Simulation summary

PBE0-D3(BJ)//ωB97X-D3(BJ) gives the gas-phase dissociative ionization e⁻ + LaCl3(NMe3) → LaCl2(NMe3)⁺ + Cl + 2 e⁻ (remark: not checked against measurements) a thermochemical threshold energy at 0 K of 10.54 eV. CCSD(T)//ωB97X-D3(BJ) gives the gas-phase dissociative electron attachment e⁻ + SiMe2(OtBu) → SiMe2⁻ + OtBu (remark: not checked against measurements) a thermochemical threshold energy at 0 K of 3.40 eV. B2GP-PLYP-D3(BJ)//ωB97X-D3(BJ) predicts that the gas-phase ion-pair formation e⁻ + Ti(vinyl)(NMe2)3 → Ti(NMe2)3⁺ + C2H3⁻ + e⁻ (remark: not checked against measurements) has a thermochemical threshold energy at 0 K of 8.09 eV. ωB97M-V//ωB97X-D3(BJ) gives the gas-phase dissociative electron attachment e⁻ + CrCp(NH2) → CrCp + NH2⁻ (remark: not checked against measurements) a thermochemical threshold energy at 0 K of 3.02 eV. ωB97M-V//ωB97X-D3(BJ) predicts that the gas-phase ion-pair formation e⁻ + BH(iPr)2 → BH(iPr)⁺ (rearranged) + iPr⁻ + e⁻ (remark: not checked against measurements) has a thermochemical threshold energy at 0 K of 10.95 eV. B2GP-PLYP-D3(BJ)//ωB97X-D3(BJ) gives the gas-phase dissociative electron attachment e⁻ + Rh(iPr-amd)(C2H4) → Rh(C2H4)⁻ + iPr-amd (iPr-amd: N,N'-diisopropylacetamidinato) (remark: not checked against measurements) a thermochemical threshold energy at 0 K of 3.17 eV. B2GP-PLYP-D3(BJ)//ωB97X-D3(BJ) gives the gas-phase dissociative ionization e⁻ + Te(NH2)(NEt2) → Te(NH2)⁺ + NEt2 + 2 e⁻ (remark: not checked against measurements; a ground state's spin is unsure) a thermochemical threshold energy at 0 K of 9.93 eV. CCSD(T)//ωB97X-D3(BJ) gives the gas-phase dissociative ionization e⁻ + FeCl2(CO)2 → FeCl2(CO) + CO⁺ + 2 e⁻ (remark: not checked against measurements) a thermochemical threshold energy at 0 K of 14.57 eV. r2SCAN-D4//ωB97X-D3(BJ) predicts that the gas-phase dissociative electron attachment e⁻ + LaCl2(OtBu) → LaCl(OtBu) + Cl⁻ (remark: not checked against measurements) has a thermochemical threshold energy at 0 K of 1.68 eV. ωB97M-V//ωB97X-D3(BJ) predicts that the gas-phase dissociative ionization e⁻ + Se(NH2)(NEt2) → Se(NH2) + NEt2⁺ (rearranged) + 2 e⁻ (remark: not checked against measurements) has a thermochemical threshold energy at 0 K of 6.98 eV. B2GP-PLYP-D3(BJ)//ωB97X-D3(BJ) predicts that the gas-phase dissociative ionization e⁻ + ZrCl₃(hmds) → ZrCl₃⁺ + hmds + 2 e⁻ (hmds: bis(trimethylsilyl)amido) (remark: not checked against measurements) has a thermochemical threshold energy at 0 K of 12.76 eV. r2SCAN-D4//ωB97X-D3(BJ) predicts that the gas-phase ion-pair formation e⁻ + Mn(EtCp)(OH) → Mn(EtCp)⁺ + OH⁻ + e⁻ (remark: not checked against measurements) has a thermochemical threshold energy at 0 K of 9.08 eV.